HISS gives interstitial C in monoclinic HfO2 (space group P21/c) (net spin 1 μB at charge -3 and 0 μB at charge -4, in a metastable form at charge -3) (remark: one charge is never the lowest (negative U); the same atoms are lower as another defect; an unsure charge correction; the host also self-traps holes; such values missed their lab check) an Eem^vert (h⁺ capture, initial q = -4) of 3.29 eV and a vertical hole photoionization energy of the defect in charge state -3 of 6.01 eV.